Calculated properties

With HISS, we obtain for S on O's site in monoclinic HfO2 in P21/c (on the O site with 3 Hf neighbours at a mean 2.08 Å, net spin 0 μB at charge +4 and 1 μB at charge +3, in a metastable form at charge +3) (remark: it has rearranged away from the named sites; the same atoms are lower as another defect; a lower electronic state was found; one charge is never the lowest (negative U); the carrier moves to other atoms on the way, and a lower barrier may exist; such barriers missed their lab check, and real ones can be far lower) an electron capture barrier E_b (classical, CCD, initial charge state q = +4) of 2.15 eV and a Marcus barrier for conduction-band electron capture by the +4 charge state of 0.16 eV. Calculations on rhodium in an interstitial position in beta-silicon nitride in P63/m, No. 176 (spin magnetic moments of 1 and 2 μB in charge states +2 and +1, respectively) with HSE06 (remark: such barriers missed their lab check, and real ones can be far lower) yield a classical activation energy for hole capture at charge +1, from the CC diagram of 0.03 eV and an E_b (Marcus), hole capture, q = +1 of 0.04 eV. Calculations on chlorine in an interstitial position in c-silicon (spin magnetic moments of 0 and 1 μB in charge states +1 and 0, respectively) with DD-r2SCAN (remark: from an extrapolated curve; such barriers missed their lab check, and real ones can be far lower) yield an electron capture barrier E_b (classical, CCD, initial charge state q = +1) of 0.11 eV. With DD-r2SCAN, we obtain for sodium in an interstitial position in quartz (silica) in P3221, No. 154 (overall spin moment 1 μB when the defect charge is 0, 0 μB when it is -1, metastable arrangement when it is -1) (remark: one charge is never the lowest (negative U); one vibration describes it poorly; such barriers missed their lab check, and real ones can be far lower) an electron capture barrier E_b (classical, CCD, initial charge state q = 0) of 0.00 eV and a Marcus barrier for conduction-band electron capture by the 0 charge state of 0.08 eV. With DD-r2SCAN, we obtain for rhodium in an interstitial position in 4H-silicon carbide in P63mc, No. 186 (spin magnetic moments of 0 and 1 μB in charge states +3 and +2, respectively) (remark: such barriers missed their lab check, and real ones can be far lower) a classical activation energy for hole capture at charge +2, from the CC diagram of 0.04 eV and an E_b (Marcus), hole capture, q = +2 of 0.05 eV. With r2SCAN, we obtain for palladium replacing gallium in wurtzite gallium nitride (spin magnetic moments of 2 and 3 μB in charge states +1 and 0, respectively) (remark: the carrier changes its orbital on the way; from an extrapolated curve; such barriers missed their lab check, and real ones can be far lower) a classical activation energy for hole capture at charge 0, from the CC diagram of 0.01 eV.